Computed values

Ta5W11 (Pm)
functional: r²SCAN
incompressibility: 283 GPa

GaLu3O6 (#148)
functional: r²SCAN
incompressibility: 173 GPa

SrTh2Te5 (P21/c)
functional: r2SCAN+rVV10
incompressibility: 47 GPa

CaIn4Pd (#63)
functional: r²SCAN
incompressibility: 61 GPa